DFT results

DyTlZn [No. 194] by r2SCAN → mean Bader basin volume (Dy) 18.6 Å³, mean Bader basin volume (Zn) 19.0 Å³, mean Bader basin volume (Tl) 30.4 Å³
gadolinium chromate(V) [No. 98] by r²SCAN+U → mean Bader basin volume (Gd) 13.9 Å³, mean Bader basin volume (Cr) 7.6 Å³, mean Bader basin volume (O) 15.0 Å³
Br2CdSSn [No. 63] by r²SCAN+rVV10 → mean Bader basin volume (Cd) 17.0 Å³, mean Bader basin volume (Sn) 25.0 Å³, mean Bader basin volume (S) 27.7 Å³, mean Bader basin volume (Br) 32.8 Å³
La6Se5Sn [No. 12] by r²SCAN+rVV10 → mean Bader basin volume (La) 23.9 Å³, mean Bader basin volume (Sn) 41.8 Å³, mean Bader basin volume (Se) 33.5 Å³
C10H10O6 [No. 2] by r²SCAN+rVV10 → mean Bader basin volume (C) 8.3 Å³, mean Bader basin volume (H) 4.9 Å³, mean Bader basin volume (O) 15.1 Å³
Co5Mo [No. 189] by r2SCAN → mean Bader basin volume (Mo) 13.1 Å³, mean Bader basin volume (Co) 11.0 Å³
Ba3CaCl2P2 [No. 8] by r²SCAN+rVV10 → mean Bader basin volume (Ba) 29.0 Å³, mean Bader basin volume (Ca) 15.9 Å³, mean Bader basin volume (P) 41.8 Å³, mean Bader basin volume (Cl) 36.0 Å³
Ti2GaAl5 [Pbam] by r2SCAN → mean Bader basin volume (Ti) 12.0 Å³, mean Bader basin volume (Ga) 20.4 Å³, mean Bader basin volume (Al) 15.7 Å³
Ce3LiPa3S8 [No. 166] by r2SCAN → mean Bader basin volume (Li) 3.9 Å³, mean Bader basin volume (Ce) 21.1 Å³, mean Bader basin volume (Pa) 21.2 Å³, mean Bader basin volume (S) 28.2 Å³
O5S2Sc2Ti2 [No. 139] by r2SCAN → mean Bader basin volume (Sc) 9.4 Å³, mean Bader basin volume (Ti) 7.2 Å³, mean Bader basin volume (O) 14.2 Å³, mean Bader basin volume (S) 22.3 Å³
F6MgO2V2 [No. 1] by r²SCAN+U → mean Bader basin volume (Mg) 5.0 Å³, mean Bader basin volume (V) 7.0 Å³, mean Bader basin volume (O) 15.5 Å³, mean Bader basin volume (F) 15.9 Å³
PrRbTe4 [No. 125] by r²SCAN+rVV10 → mean Bader basin volume (Rb) 29.8 Å³, mean Bader basin volume (Pr) 21.6 Å³, mean Bader basin volume (Te) 42.1 Å³
O3ScV [No. 148] by r²SCAN+U → mean Bader basin volume (Sc) 8.5 Å³, mean Bader basin volume (V) 8.1 Å³, mean Bader basin volume (O) 12.7 Å³
GaMoO2 [No. 13] by r²SCAN+U → mean Bader basin volume (Ga) 17.9 Å³, mean Bader basin volume (Mo) 12.1 Å³, mean Bader basin volume (O) 11.8 Å³
Sc6Ni2Rh [Immm] by r2SCAN → mean Bader basin volume (Sc) 13.9 Å³, mean Bader basin volume (Ni) 23.4 Å³, mean Bader basin volume (Rh) 35.5 Å³
Ca2Se6Y3 [No. 12] by r²SCAN+rVV10 → mean Bader basin volume (Ca) 13.7 Å³, mean Bader basin volume (Y) 15.4 Å³, mean Bader basin volume (Se) 36.3 Å³